Calculated properties

Compound; Case; Theory; Remark; E_onset (O K-edge, σ = 0.25 Mb) [eV]; Centre of gravity of the oxygen K-edge X-ray absorption spectrum over 528–548 eV [eV]; O K-edge NEXAFS peak position (1st of 3) [eV]; hν at the 2nd of 3 O K-edge absorption maxima [eV]; Energy of the 3rd of 3 absorption maxima at the oxygen K edge [eV]
amorphous InGaZnO4; O atom (neighbours Ga at 1.79 Å (which has 4 O), Zn at 1.90 Å (5 O), Zn at 2.05 Å (5 O)), defect-free, quenched sample 3, 1 eV broadening, energy scale calibrated to ZnO's measured peak; r2SCAN with half a core hole; "such values missed their lab check; a learned potential made the glass"; 531.81; 539.14; 534.3; 540.3; 544.7